Compound, Symmetry, System, Functional, net magnetization [μB/atom]
Co3Cu(11-20) slab, "R-3m, no. 166", slab thickness = 3.7 Å, r2SCAN, 1.47